DFT results

crystal	space group	functional	remark	computed band gap [eV]	lab value
cubic Ba$_2$BiScO$_6$	Fm$\bar{3}$m	HSE06 hybrid DFT	-	3.47	-
orthorhombic ZnBe$_2$S$_3$	Fdd2	DD-r²SCANH with spin-orbit coupling	-	4.67	-
Zn2GeSiP4	I-4	HSE06 hybrid DFT	-	1.89	-
monoclinic CaNdMnTiO$_6$	Pc	HSE06 hybrid DFT	4f levels left out	1.88	-
tetragonal ordered Mg$_{0.25}$Cd$_{0.25}$Zn$_{0.5}$Se	I$\bar{4}$2m	HSE06 hybrid DFT	-	2.43	-
monoclinic Na$_2$Pt$_2$As	C2/c	r2SCAN meta-GGA	-	0.00	-
monoclinic K$_3$SiTe$_3$	C2/m	r²SCAN+rVV10	-	2.19	-
rhombohedral Hf$_4$NbN$_5$	R$\bar{3}$m	r2SCAN meta-GGA	-	0.00	-
rock-salt strontium selenide	-	HSE06 hybrid DFT	-	3.06	band gap = 3.81 eV (NaCl structure, 2 K, indirect, X-Gamma)
(NS2)7(NTeS)(AsF6)8	Cm	HSE06 hybrid DFT	-	2.06	-
monoclinic Ag$_2$ZnIn$_2$S$_5$	Cm	HSE06 hybrid DFT	-	1.26	-
ErNO4	No. 39	HSE06 hybrid DFT	4f levels left out	4.56	-